Computed values

* non-crystalline SiO2 bearing 4.1 surface OH groups per nm², reaction O-H* + O-GeMe3* → (O)2GeMe2* + CH4 (later ligand exchange; following O-H* + GeMe4 → O-GeMe3* + CH4; the grafted Ge is bonded to one O of the surface), 1.45 nm² cell: HSE06-D3(BJ)//r2SCAN+rVV10 (remark: r2SCAN+rVV10 missed its lab check on barriers; one patch of a glass that a learned potential made) Ea 2.27 eV, activation barrier for the reverse reaction, starting from the adsorbed products 2.52 eV
* H-terminated 4H-SiC(0001) (one H per surface Si atom), etch step (*C)3Si• + SF4(g) → (*C)3SiF + SF3(g) (the dangling bond taking F from SF4), 0.98 nm² cell: HSE06-D3(BJ)//r2SCAN+rVV10 with a ωB97M-V cluster correction (remark: r2SCAN+rVV10 missed its lab check on barriers; on the hexagonally stacked one of this polytype's two terraces; semilocal DFT tends to lower or remove radicals' barriers) activation barrier relative to the adsorbed reactants 0.73 eV, TS energy relative to isolated reactants 0.49 eV, Ea,rev (from adsorbed products) 3.42 eV, overall reaction barrier, taken as the greatest climb from any state to a later one on the energy profile including desorption 0.73 eV
* H-covered AlN(0001), reaction B(C2H5)3(g) + H* → B(C2H5)2* + C2H6(g) (exchange with a surface group; the molecule's C atom bonds to the surface group's H atom, and the rest of the molecule stays on the surface) at a surface Al atom, H on three top atoms in four, 1.00 nm² cell: RPBE//r2SCAN+rVV10 (remark: not checked against measurements) energy barrier relative to the adsorbed reactants 1.43 eV, TS energy relative to isolated reactants 1.85 eV, activation barrier for the reverse reaction, starting from the adsorbed products 1.50 eV, overall barrier for reaction and desorption, taken as the largest uphill energy difference from any earlier to any later state 1.85 eV
* Si0.5Ge0.5(100)(2×1) with two H per dimer (one on each atom), etch step (*Si)GeF3 + HF(g) + H2O(g) → *SiH + GeF4(g) + H2O(g) (HF breaking the last Ge-Si back bond, with H2O as the proton's relay; once the site has reacted with 2 HF), at the Ge that starts bonded to F at 1.73, F at 1.75, F at 1.75 and Si at 2.39 Å, whose 2.39 Å bond breaks, 1.22 nm² cell: HSE06-D3(BJ)//r2SCAN+rVV10 (remark: r2SCAN+rVV10 missed its lab check on barriers; a lower path may exist; one random arrangement of the alloy) activation barrier relative to the adsorbed reactants 2.53 eV, TS energy relative to isolated reactants 1.61 eV
* F/NH-terminated β-Si3N4(0001) (6.0 F/nm², 6.0 NH/nm²), etch step (*N)SiF3 + CH3F(g) → *N(CH3) + SiF4(g) (CH3F breaking the last Si-N back bond; once the site has reacted with 2 HF), 1.50 nm² cell: HSE06-D3(BJ)//r2SCAN+rVV10 (remark: r2SCAN+rVV10 missed its lab check on barriers) activation barrier relative to the adsorbed reactants 3.44 eV, TS energy relative to isolated reactants 3.09 eV, Ea,rev (from adsorbed products) 4.13 eV, overall reaction barrier, taken as the greatest climb from any state to a later one on the energy profile including desorption 3.44 eV
* pristine Pt(111) surface, reaction F* + SiF3* → SiF4 (ligand's removal by a reducing agent's fragment; following SiF4 → SiF3* + F*; the grafted Si is bonded to one Pt of the surface), 1.07 nm² cell: r2SCAN+rVV10 (remark: not checked against measurements; its electronic state is in doubt) activation energy Ea 0.13 eV, Ea,rev (from adsorbed products) 0.10 eV
* GaF3(01-12) slab at its fivefold-coordinated site, ligand transfer F* + Ga(CH3)3 → CH3* + GaF(CH3)2, which hands CH3 to a top Ga atom (originally bonded to 5 F), 2.01 nm² cell: r2SCAN+rVV10 (remark: this method missed its lab check on barriers; no saddle was found) Ea from the initial state of the path 0.00 eV
* amorphous SiOₓ with x = 1.75 (modelled as Si40O70), reaction Si-Si + HBr → Si-Br + H-Si of one molecule with one Si-Si bond, at the bond with the lowest transition state found: r2SCAN on r2SCAN+rVV10 geometries (remark: barely checked against measurements; the glass is a bond-switching model; probably about 0.2 eV too low, to judge by coupled cluster on molecules) Ea (from the molecule's lowest state next to the bond) 1.20 eV
* hydroxylated α-Al2O3(0001), with 15.3 bridging OH per nm², reaction O-H* + Ge(OEt)4 → O-Ge(OEt)3* + EtOH (first ligand exchange), 1.37 nm² cell: RPBE//r2SCAN+rVV10 (remark: r2SCAN+rVV10 missed its lab check on barriers) energy barrier relative to the adsorbed reactants 0.38 eV, TS energy relative to isolated reactants 1.39 eV, activation barrier for the reverse reaction, starting from the adsorbed products 0.96 eV, overall barrier for reaction and desorption, taken as the largest uphill energy difference from any earlier to any later state 1.39 eV
* GaN(0001) with every outermost Ga singly capped (NH2:NH3 = 3:1), etch step *Ga + *NH2 + HBr(g) → *Ga-Br + NH3(g) (HBr turning NH2 into NH3), 1.05 nm² cell: rev-vdW-DF2//r2SCAN+rVV10 (remark: not checked against measurements; a higher saddle may lie on the way; the polar slab has an unscreened field; the saddle covers only a later part of the step; the saddle may be that of another motion) Ea from the initial state of the path 1.07 eV, transition state energy with respect to the separated reactants 0.13 eV
* bare Ge(001)-2×1 surface, reaction PH3(g) → PH2* + H* (dissociative adsorption; PH2 goes to the B atom and H to the Ge atom) at the two atoms of one dimer (bare Ge and bare B), 2.56 nm² cell: r2SCAN+rVV10 (remark: this method missed its lab check on barriers) activation barrier relative to the adsorbed state 0.93 eV, ETS relative to separated reactants -0.46 eV, reverse activation barrier Ea(rev) 1.06 eV
* Ge(001)-2x1:H, reaction GaCH3(g) + H* → GaH(CH3)* (insertion in a surface bond) at a surface Ge atom, 2.56 nm² cell: ωB97M-V//r2SCAN+rVV10 (remark: not checked against measurements; a lower path may exist) activation barrier relative to the adsorbed state 0.97 eV, ETS relative to separated reactants 0.69 eV, reverse activation barrier Ea(rev) 1.94 eV
* H-terminated Si(100)-(2×1) with one H per dimer atom, reaction Si-H* + BCl3 → Si-Cl* + BHCl2 (ligand's swap with surface hydrogen), 1.18 nm² cell: rev-vdW-DF2//r2SCAN+rVV10 (remark: not checked against measurements) energy barrier relative to the adsorbed reactants 0.53 eV, TS energy relative to isolated reactants 0.24 eV, activation barrier for the reverse reaction, starting from the adsorbed products 0.58 eV, overall barrier for reaction and desorption, taken as the largest uphill energy difference from any earlier to any later state 0.53 eV
* hydroxylated bixbyite Y2O3(111) surface with a bridging OH density of 3.1 nm⁻², reaction O-H* + Ti(NMe2)4 → O-Ti(NMe2)3* + HNMe2 (first ligand exchange), 1.94 nm² cell: rev-vdW-DF2//r2SCAN+rVV10 (remark: r2SCAN+rVV10 missed its lab check on barriers; a higher saddle may lie on the way; other bonds change too) activation barrier relative to the adsorbed state 1.00 eV, energetic span of the reaction path, desorption included (largest rise from any state to a later one) 1.00 eV
* otherwise clean AlAs(110), reaction C2H5* + H* → C2H6(g) (recombinative desorption) at two bonded surface atoms (Al-C2H5 and As-H), 1.36 nm² cell: rev-vdW-DF2//r2SCAN+rVV10 (remark: r2SCAN+rVV10 missed its lab check on barriers; a higher saddle may lie on the way) activation energy Ea 1.20 eV, Ea,rev (from adsorbed products) 1.52 eV
* hydroxylated monoclinic HfO2(-111), with 2.3 terminal OH and 2.3 bridging OH per nm², reaction O-AlMeCl* + H2O → O-AlCl(OH)* + CH4 (co-reactant's ligand exchange; following O-H* + AlMe2Cl → O-AlMeCl* + CH4; the grafted Al is bonded to one O and one OH of the surface), 1.31 nm² cell: rev-vdW-DF2//r2SCAN+rVV10 (remark: r2SCAN+rVV10 missed its lab check on barriers; a higher saddle may lie on the way; a lower path may exist; the barrier may be largely the molecule's release from another site) activation barrier relative to the adsorbed state 1.71 eV, ETS relative to separated reactants 0.44 eV, Ea,rev (from adsorbed products) 2.02 eV